| crystal | symmetry | functional | average bond length from Cl to its 6 closest atoms [Å] |
|---|---|---|---|
| CsRb4ICl4 | Imm2 | HSE06 | 3.429 |